{"compound": "Pd3Sn", "space_group": "I4/mmm", "system": "neutral Sn vacancy, 32-atom cell", "method": "HSE06", "electronic density of states near the Fermi level (within about 0.4 eV) [states/eV per atom]": 0.295}